First-principles data

| compound | space group | system | functional | surface energy [J/m2] |
|---|---|---|---|---|
| IrCu2Zn | P4/mmm | (212) surface | DFT (r2SCAN) | 1.98 |
| HoWO4Cl(001) | C2/m | - | DFT (r2SCAN) | 0.40 |